Computed values

| Compound | Symmetry | System | Theory | Result |
|---|---|---|---|---|
| Nb4C3 | Pm-3m, no. 221 | - | r²SCAN | computed electronic band gap 0.00 eV |
| Zr2ZnGa5 | I-4m2, no. 119 | - | r²SCAN | E_f -0.51 eV/atom |
| CaY2O4 | Fd-3m | interstitial Cu | r2SCAN, against HSE06's band edges | position of the defect's donor level below E_CBM 1.05 eV; trap depth of the deepest defect level, relative to the nearest band edge 1.77 eV; acceptor CTL w.r.t. VBM 5.27 eV |
| LuSc2WRu4 (11-20) surface | R-3m, no. 166 | - | r²SCAN | γ_surf 2.28 J/m² |
| Rb4P3 | Cmcm, no. 63 | - | r2SCAN+rVV10 | volume 32.8 A^3/atom |
| CaY2HfSe6 | Fdd2, no. 43 | - | r2SCAN+rVV10 | K_0 46 GPa |
| BaAg2SiSeS3 | Cm | - | r2SCAN+rVV10 | E_f -1.03 eV/atom |
| NaAgSc2O4 | P63/mmc, no. 194 | - | r2SCAN+rVV10 | density ρ 4.71 g/cm3; E_compound − E_competing phases 1 meV/atom; E_coh 5.86 eV/atom |
| SnGe8As | P-3m1, no. 164 | - | r2SCAN+rVV10 | density ρ 5.41 g/cm3; E_compound − E_competing phases 23 meV/atom; E_coh 3.90 eV/atom; N(E_F) 0.06 per eV per atom |
| Sr4PdSe3 | R-3m, no. 166 | - | HSE | computed direct band gap 1.30 eV; computed band gap with SOC 1.18 eV |
| KYPt2 (001) surface | Pmmn, no. 59 | - | r²SCAN | γ_surf 0.11 J/m² |
| Cs3Ga13As10 | R-3, no. 148 | - | r2SCAN+rVV10 | volume 24.2 A^3/atom |